formula & symmetry & method & κ$_L$ (Slack, 300 K) [W m-1 K-1] \\
\hline
monoclinic V$_3$ScO$_9$ & C2/c, monoclinic & Slack's formula on r²SCAN+U's elastic constants & 2.51 \\
LiNdCl4 & I41/a & Slack's formula on r²SCAN+rVV10's elastic constants & 0.5 \\
Sc2MoO6 & P42/mnm & Slack's formula on r²SCAN+U's elastic constants & 9.0 \\
chalcopyrite CuBS$_2$ & - & Slack's formula on r²SCAN's elastic constants & 16.0 \\